{"formula": "indium and yttrium co-doped AlN, rocksalt phase, at 12.5% and 12.5% of the cation sites, respectively", "case": "unstressed, disorder represented by a single Al36In6Y6N48 quasirandom cell", "xc": "HSE06 on r2SCAN+rVV10 geometries", "remark": "not checked against measurements", "highest filled level relative to the wurtzite phase's (aligned at the anions) [eV]": 0.61, "lowest empty level relative to the wurtzite phase's (aligned at the anions) [eV]": 0.65}
{"formula": "AlN:Li,V (8.33 and 8.33 cat%, respectively), layered hexagonal structure with the layers fixed flat", "case": "unstressed, disorder represented by a single Al40Li4V4N48 quasirandom cell", "xc": "HSE06 on r2SCAN+rVV10 geometries", "remark": "not checked against measurements", "highest filled level relative to the wurtzite phase's (aligned at the anions) [eV]": 0.66, "lowest empty level relative to the wurtzite phase's (aligned at the anions) [eV]": 0.80}
{"formula": "nonpolar layered hexagonal AlN in which the layers are held flat, magnesium substitutes for 18.8% of the cations and 6.25% of the nitrogen sites are left empty to compensate", "case": "unstressed, disorder represented by a single Al39Mg9N45 quasirandom cell", "xc": "HSE06 on r2SCAN+rVV10 geometries", "remark": "not checked against measurements", "highest filled level relative to the wurtzite phase's (aligned at the anions) [eV]": 0.78, "lowest empty level relative to the wurtzite phase's (aligned at the anions) [eV]": 0.24}
{"formula": "zinc blende GaN with Mg on 16.7% of the cation sites and Sn on 16.7% of the cation sites", "case": "stress-free, one quasi-random Ga32Mg8Sn8N48 cell", "xc": "HSE06 on r2SCAN+rVV10 geometries", "remark": "not checked against measurements", "highest filled level relative to the wurtzite phase's (aligned at the anions) [eV]": -0.29, "lowest empty level relative to the wurtzite phase's (aligned at the anions) [eV]": -0.03}
{"formula": "zinc blende GaN with Mg on 8.33% of the cation sites and Sn on 8.33% of the cation sites", "case": "stress-free, one quasi-random Ga40Mg4Sn4N48 cell", "xc": "HSE06 on r2SCAN+rVV10 geometries", "remark": "not checked against measurements", "highest filled level relative to the wurtzite phase's (aligned at the anions) [eV]": 0.04, "lowest empty level relative to the wurtzite phase's (aligned at the anions) [eV]": -0.07}
{"formula": "GaN:Be,Zr (4.17 and 4.17 cat%, respectively), layered hexagonal structure with the layers fixed flat", "case": "unstressed, disorder represented by a single Ga44Be2Zr2N48 quasirandom cell", "xc": "HSE06 on r2SCAN+rVV10 geometries", "remark": "not checked against measurements", "highest filled level relative to the wurtzite phase's (aligned at the anions) [eV]": 0.55, "lowest empty level relative to the wurtzite phase's (aligned at the anions) [eV]": -0.05}
{"formula": "zinc blende Zn0.67Mg0.33O doped with 4.17% Be on the cation sites", "case": "unstressed, disorder represented by a single Zn30Mg16Be2O48 quasirandom cell", "xc": "HSE06 on r2SCAN+rVV10 geometries", "remark": "not checked against measurements", "highest filled level relative to the wurtzite phase's (aligned at the anions) [eV]": 0.00, "lowest empty level relative to the wurtzite phase's (aligned at the anions) [eV]": -0.11}
{"formula": "zinc-blende-type ZnO alloyed with Li and Sc at cation fractions of 16.7% and 16.7%, respectively", "case": "unstressed, disorder represented by a single Zn32Li8Sc8O48 quasirandom cell", "xc": "HSE06 on r2SCAN+rVV10 geometries", "remark": "not checked against measurements", "highest filled level relative to the wurtzite phase's (aligned at the anions) [eV]": -0.26, "lowest empty level relative to the wurtzite phase's (aligned at the anions) [eV]": -0.06}
{"formula": "GaN:Li,Si (4.17 and 8.33 cat%, respectively), layered hexagonal structure with the layers fixed flat", "case": "unstressed, disorder represented by a single Ga42Si4Li2N48 quasirandom cell", "xc": "HSE06 on r2SCAN+rVV10 geometries", "remark": "not checked against measurements", "highest filled level relative to the wurtzite phase's (aligned at the anions) [eV]": 0.14, "lowest empty level relative to the wurtzite phase's (aligned at the anions) [eV]": -0.06}
{"formula": "zinc-blende-type Al0.75Sc0.25N alloyed with Mg and Si at cation fractions of 4.17% and 4.17%, respectively", "case": "unstressed, disorder represented by a single Al32Sc12Si2Mg2N48 quasirandom cell", "xc": "HSE06 on r2SCAN+rVV10 geometries", "remark": "not checked against measurements", "highest filled level relative to the wurtzite phase's (aligned at the anions) [eV]": 0.13, "lowest empty level relative to the wurtzite phase's (aligned at the anions) [eV]": -0.59}
{"formula": "layered hexagonal (held flat) GaN with Ca on 33.3% of the cation sites and Nb on 16.7% of the cation sites", "case": "stress-free, one quasi-random Ga24Ca16Nb8N48 cell", "xc": "HSE06 on r2SCAN+rVV10 geometries", "remark": "not checked against measurements", "highest filled level relative to the wurtzite phase's (aligned at the anions) [eV]": -0.37, "lowest empty level relative to the wurtzite phase's (aligned at the anions) [eV]": -0.35}
{"formula": "planar-constrained hexagonal h-ZnS with 25% of the cations replaced by Cd", "case": "unstressed, disorder represented by a single Zn36Cd12S48 quasirandom cell", "xc": "HSE06 on r2SCAN+rVV10 geometries", "remark": "not checked against measurements", "highest filled level relative to the wurtzite phase's (aligned at the anions) [eV]": 0.01, "lowest empty level relative to the wurtzite phase's (aligned at the anions) [eV]": -0.54}
{"formula": "magnesium and hafnium co-doped AlN, rocksalt phase, at 12.5% and 12.5% of the cation sites, respectively", "case": "unstressed, disorder represented by a single Al36Mg6Hf6N48 quasirandom cell", "xc": "HSE06 on r2SCAN+rVV10 geometries", "remark": "not checked against measurements", "highest filled level relative to the wurtzite phase's (aligned at the anions) [eV]": 0.08, "lowest empty level relative to the wurtzite phase's (aligned at the anions) [eV]": -0.49}